{"compound": "m-hafnium(IV) oxide", "system": "C_O–Sc_Hf, charge +1, spin 1, on the O site with 3 Hf at a mean 2.08 Å, about C1 symmetry, nucleus: O with 3 Hf at 2.05 to 2.12 Å, 2.74 Å from the atom with the most spin", "method": "DD-PBE0 on HSE06 geometries", "remark": "the ground state is unsure; the sign means little, as η is near 1", "nuclear quadrupole coupling constant of ¹⁷O [MHz]": 0.67}
{"compound": "[TaO(C₂H₄NO₂)₂(OH)(H₂O)] = [TaO(C₂H₄NO₂)₂(OH)₂]⁻ + H⁺ in aqueous solution", "system": "ligand, in any protonation state: glycinate", "method": "r2SCAN-D4/SMD//B3LYP-D4 with 12 explicit outer waters", "remark": "the same calculation in ωB97M-V/SMD missed its lab check; the method's mean absolute error on like measurements is 2.6 log units", "acid ionization constant (pK_a) at 25 °C": 3.7}
{"compound": "a-Ga-Zn-O (cation ratio Ga:Zn = 5:1)", "system": "Ga atom (bonded to 4 O; 3.29 Å from the defect) at an O vacancy holding one H (charge +1; as H on metal; the missing O was bonded to 2 Ga and 1 Zn; nearest metals Ga at 2.0 Å, Ga at 2.0 Å, Zn at 2.6 Å, Ga at 3.1 Å and Ga at 3.3 Å)", "method": "LAK on r2SCAN geometries", "remark": "such values missed their lab check; a learned potential made the glass", "⁷¹Ga C_Q [MHz]": 18.2}
{"compound": "amorphous In-Ga-Zn oxide (In:Ga:Zn = 5:1:6)", "system": "Ga atom (bonded to 4 O; 2.80 Å from the defect) at interstitial H (charge -1; as a hydroxyl; nearest metals In at 2.7 Å, Zn at 2.7 Å, Ga at 2.8 Å, Zn at 2.8 Å and Zn at 3.3 Å)", "method": "HSE06 on r2SCAN geometries", "remark": "such values missed their lab check; a learned potential made the glass; it may ionize in a larger cell; metals trap two of the electrons, and in HSE06 such forms are almost never as stable as charge +1", "⁷¹Ga C_Q [MHz]": 18.5}
{"compound": "clean InP(110)", "system": "reaction Ti(NMe2)4 → Ti(NMe2)3* + NMe2* (dissociative adsorption), A = 1.47 nm² per surface cell", "method": "rev-vdW-DF2//r2SCAN+rVV10", "remark": "r2SCAN+rVV10 missed its lab check on barriers; a higher saddle may lie on the way; the saddle covers only a later part of the step; the saddle may be that of another motion", "surface reaction barrier from the adsorbed reactant, E_act [eV]": 0.48, "transition state energy with respect to the isolated reactants [eV]": -0.72, "max(Ej − Ei) over all states i and later states j of the reaction path [eV]": 0.48}
{"compound": "an antiparallel bilayer of H-WTe2 on ZrS2 in AbC CbC stacking", "system": "sites lettered from the bottom, anions in capitals, strained to a common lattice", "method": "optB86b-vdW", "remark": "not checked against measurements; rough, as the gap is nearly or fully closed; sensitive to the choice of valence shells", "energy relative to AbC AcA stacking [meV per unit cell]": 90.18, "van der Waals gap (distance between facing atomic planes) [angstrom]": 3.716}
{"compound": "cubic cobalt metal", "space_group": "Fm-3m", "system": "tensile axis ∥ [100], all other σij = 0", "method": "DFT (PBEsol)", "remark": "past the first instability in PBEsol", "transverse strain perpendicular to the loading direction and to [010] at 30% tensile strain [%]": -5.8, "transverse strain perpendicular to the loading direction and to [010] at 32.5% tensile strain [%]": -6.1, "transverse strain perpendicular to the loading direction and to [010] at 35% tensile strain [%]": -6.4, "transverse strain perpendicular to the loading direction and to [010] at 37.5% tensile strain [%]": -6.6, "transverse strain perpendicular to the loading direction and to [010] at 40% tensile strain [%]": -6.7, "transverse strain perpendicular to the loading direction and to [010] at 42.5% tensile strain [%]": -6.9}
{"compound": "aqueous cleavage of the Ge-Ge bond of Ge(OGeH3)3-GeH3 (a cluster model of germanium under its native oxide) by F⁻", "system": "3 added explicit waters, c(etchant) = 1 mol/L, along the associative path", "method": "LC-ωPBE-D3(BJ)/SMD//B3LYP-D4", "remark": "this method missed its lab check; the vibrations don't confirm a saddle", "free energy of the Ge–O bond-forming transition state TS3 relative to the isolated reactants at 25 °C [kJ mol⁻¹]": 154.5}
{"compound": "hexagonal Ta₅N₆", "space_group": "P6₃/mcm", "system": "Siᵢ center", "method": "PBEsol on r2SCAN geometries", "remark": "not checked against measurements", "E_sol(Si) vs. bulk Si [eV]": 2.40}
{"compound": "B3-type AlN with cation-site occupancies of 12.5% Sr and 12.5% Hf", "system": "0 GPa, Al₃₆Sr₆Hf₆N₄₈ quasirandom supercell, single configuration", "method": "r2SCAN meta-GGA", "remark": "the same calculation in HSE06 missed its lab check", "calculated Eg (counting any defect levels) [eV]": 1.99}
{"compound": "SiHOC(CH₃)(CHC(CH₃)(O))(ads) → SiOC(CH₃)(CHC(CH₃)(O))(ads) + H(ads) on CoSi₂(110) (Co/Si-terminated)", "method": "harmonic transition-state theory on optB88-vdW//rev-vdW-DF2", "remark": "the same calculation in rev-vdW-DF2 missed its lab check on barriers", "log10 of the rate constant of the forward reaction in s⁻¹ at 200 °C": 8.6, "log10 of the rate constant of the forward reaction in s⁻¹ at 300 °C": 9.5, "log10 of the rate constant of the forward reaction in s⁻¹ at 400 °C": 10.1, "log10 of the reverse rate coefficient in s⁻¹ per surface site at 300 °C, for unit coverages of the reacting species": 12.3}
{"compound": "amorphous InGaZnO_x (In/Ga/Zn molar ratio 2/1/1)", "system": "O atom (bonded to 2 In, 1 Ga and 1 Zn; 3.96 Å from the defect) at interstitial H (charge +1; as a hydroxyl; nearest metals Zn at 2.5 Å, In at 2.6 Å, Zn at 2.7 Å, Ga at 2.9 Å and Zn at 2.9 Å)", "method": "r2SCAN meta-GGA", "remark": "not checked against measurements; a learned potential made the glass; includes a lasting rearrangement of the glass; without the cell's charged background, about 0.2 eV higher per unit of positive charge; with the core hole its sign may differ", "O 1s binding energy shift in the initial-state approximation, relative to the O mean in the pristine film [eV]": -0.23, "initial-state O 1s core-level binding energy shift relative to the same atom in the defect-free structure [eV]": -0.06}
{"compound": "monoclinic zirconium(IV) oxide", "system": "Ti_Zr center, total spin moment of 1 μB in the -1 charge state and 2 μB in the -2 charge state", "method": "HSE06 hybrid DFT", "remark": "from an extrapolated curve; such values missed their lab check", "Franck–Condon relaxation energy in charge state -2 after a vertical transition from charge state -1 [eV]": 0.71, "mean number of phonons emitted (Huang–Rhys factor) on relaxing in charge state -2 from the charge -1 geometry": 12}
{"compound": "zb-Al₀.₇₅Sc₀.₂₅N with 8.33% As on the anion sublattice", "system": "0 GPa, Al₃₆Sc₁₂N₄₄As₄ quasirandom supercell, single configuration", "method": "r2SCAN meta-GGA", "remark": "not checked against measurements", "a [angstrom]": 4.585}
{"compound": "Re on W's site in amorphous Ta40W35Si25", "system": "mean over sites", "method": "r2SCAN meta-GGA", "remark": "a learned potential made the glass", "atoms-in-molecules (AIM) charge on Re [e]": -1.03, "QTAIM atomic volume of Re [Å^3]": 19.4, "local magnetic moment of Re [μ_B]": 0, "NN distance around Re [angstrom]": 2.46}
{"compound": "amorphous ZrO₂ film on amorphous SiO₂", "system": "O atom (bonded to 2 Si at 1.65 to 1.66 Å and 1 Zr at 2.37 Å; 3.6 Å from the defect's centre; 0.7 Å into the amorphous SiO2 from the interface) at interstitial H (charge +1; 0.9 Å into the amorphous ZrO2 from the interface) in a stack", "method": "r2SCAN ΔSCF on HSE06 geometries", "remark": "atoms' shifts narrowly missed their lab check; one small model of the interface; includes a wider rearrangement of the stack", "O 1s chemical shift relative to the same atom in the absence of the defect [eV]": 0.06}
{"compound": "N substituting for O, with H added, near the a-Al₂O₃/a-InGaZnO₄ interface", "system": "6.6 Å into the a-InGaZnO₄ from interface 2", "method": "HSE06 hybrid DFT", "remark": "one site in one model; the passivant doesn't stay bonded at the defect", "net spin magnetic moment in charge state 0 [μ_B]": 0.00}
{"compound": "a-Ga-Zn-O (cation ratio Ga:Zn = 1:2)", "system": "Zn atom (bonded to 4 O; 2.20 Å from the defect) at an O vacancy (charge +2; the missing O was bonded to 4 Zn; nearest metals Zn at 2.2 Å, Zn at 2.6 Å, Zn at 2.8 Å, Ga at 3.1 Å and Zn at 3.3 Å)", "method": "r2SCAN meta-GGA", "remark": "such values missed their lab check; a learned potential made the glass; includes a lasting rearrangement of the glass", "QCC C_Q for Zn-67 [MHz]": -21.2, "quadrupole asymmetry parameter η": 0.52}
{"compound": "an O vacancy near the interface of amorphous SiO2 on amorphous InGaZnO4 (model 2)", "system": "6.6 Å into the amorphous InGaZnO4 from interface 1", "method": "HISS", "remark": "one site in one model; one charge is only metastable; the defect moves or rebonds away from this site; a lower structure may be missing; the same calculation in HSE06 missed its lab check", "+2/+1 CTL referenced to the VBM of amorphous InGaZnO₄ [eV]": 6.50}
{"compound": "α-cristobalite SiO₂(101) surface with 4.9 single silanol groups per nm²", "system": "band of the bend of OH bonded to Si (mixed with the Si-O stretch of OH bonded to Si; motion of the slab's own bonds; the higher in wavenumber of 2 such; 4 modes per cell) at the reacting site before the step O-SiMe3* + Al2Me6 → O-Al2Me5* + SiMe4 (earlier: SiMe3(NMe2) binds at O-H and loses NMe2 as HNMe2), in-plane cell area of 1.6 nm²", "method": "DFT (PBEsol)", "remark": "such values missed their lab check in r2SCAN+rVV10", "intensity-weighted centroid of the harmonic frequencies [cm⁻¹]": 992}
{"compound": "dissociation of adsorbed CH₃CCHC(CH₂)O into adsorbed CH₂CCHC(CH₂)O and H on Ni/Si-terminated NiSi(010) (b < a < c setting)", "method": "harmonic transition-state theory on r2SCAN+rVV10//rev-vdW-DF2", "remark": "the same calculation in rev-vdW-DF2 missed its lab check on barriers", "log10 of the rate constant of the forward reaction in s⁻¹ at 200 °C": 3.2, "log10 of the rate constant of the forward reaction in s⁻¹ at 300 °C": 4.8, "log10 of the rate constant of the forward reaction in s⁻¹ at 400 °C": 6.0, "log10 of the reverse rate coefficient in s⁻¹ per surface site at 300 °C, for unit coverages of the reacting species": 4.1}
{"compound": "the reaction Si3H8* → SiH3SiH2* + SiH3* on Co/Si-terminated CoSi(100) precovered with 3.4 CO per nm²", "system": "1.17 nm² cell", "method": "harmonic transition-state theory on r2SCAN+rVV10//rev-vdW-DF2", "remark": "the same calculation in rev-vdW-DF2 missed its lab check on clean surfaces' barriers; the barrier may be too low, as DFT didn't follow the whole path; the slab's lower magnetic state isn't used", "log10 of the reverse rate coefficient in s⁻¹ per surface site at 300 °C, for unit coverages of the reacting species": -8.7, "log10 of the unblocked reaction probability per gas-surface encounter at 300 °C (no blocking by the layer)": 0.0}
{"compound": "diffusion of chlorine along the Σ3 (112)[1-10] symmetrical tilt grain boundary in face-centered cubic rhodium", "method": "r2SCAN meta-GGA", "remark": "this method missed its lab check", "activation energy Q for diffusion parallel to [1-10], incl. any defect formation [eV]": 1.42, "activation energy Q for diffusion parallel to [11-1], incl. any defect formation [eV]": 2.21}
{"compound": "the reaction TaF5* → TaF4* + F* on Si-terminated TaSi2(10-12) precovered with 15.7 F per nm²", "system": "1.53 nm² cell", "method": "rev-vdW-DF2", "remark": "this method missed its lab check on clean surfaces' barriers; the surface itself rearranges; the layer rearranges into a lower form than its reference; an adsorbed state may be short-lived; it may split as it lands; the layer has a lower arrangement that the search missed; counts from the reactant's rearranged layer; the search may have missed a lower arrangement of the layer; may include a further rebuilding of the surface", "intrinsic activation energy of the surface step, from the adsorbed reactant [eV]": 0.57}